Calculated properties

We ran r²SCAN+rVV10 on the reaction AlCl3 → AlCl2* + Cl* (dissociative adsorption) on uncovered Ir(111) surface (1.02 nm² surface cell) and found that its Bader charge of the reacting Ir atom at the transition state is -0.24 e, its Bader charge of the reacting Al atom at the transition state is 2.35 e and its Bader charge of the reacting Cl atom at the transition state is -0.48 e.